First-principles data

We ran RPBE ΔSCF on r2SCAN+rVV10 geometries on a surface Ni atom (bonded to 4 Si, and to Zr of the adsorbate; 0.1 Å below the adsorbate-free surface's top heavy atom) beside intact adsorbed Zr(NMe2)4 on clean NiSi(010) surface (indexed in Pnma with b as the shortest axis) (0.44 nm⁻² coverage) (remark: its lab check passed, but had no case like this; the thin slab distorts; the surface is metastable, as it has a lower form; partly dissociated, with a bond stretched by over 18%; its calibration, in a metal, may not carry over) and found that its Ni 2p3/2 core-level binding energy relative to E<sub>F</sub> (calibrated against one experimental peak) is 853.07 eV.